First-principles data

clean GaAs(110) surface, surface As atom (bonded to H and 3 Ga; 0.4 Å below the adsorbate-free surface's top heavy atom) beside reacted HCl (split into Cl (on Ga) and H (on As)), coverage = 0.74/nm2 / PBEsol ΔSCF on r2SCAN+rVV10 geometries (remark: its lab check passed, but had no case like this; other products may be lower) / As 3d5/2 binding energy shift relative to the substrate peak 0.73 eV
clean (111) surface of iridium, As atom (bonded to 3 Ir of the surface) of reacted AsH3 (split into As (on Ir) and 3 × H (on Ir)), coverage = 0.98/nm2 / RPBE ΔSCF on r2SCAN+rVV10 geometries (remark: not checked against measurements; other products may be lower) / As 3d5/2 CLS relative to As coordinated to 3 H in an isolated AsH$_{3}$ molecule, with the pre-adsorption surface work function added -2.80 eV